DFT results

Compound  Symmetry  Theory  E(VB) − E(VB−1) in the spin channel of the valence-band maximum [eV]  Splitting between the highest spin-up and highest spin-down valence states [eV]
tetragonal Cs2F6MnNa  I4/mmm  r²SCAN+U  1.42  1.74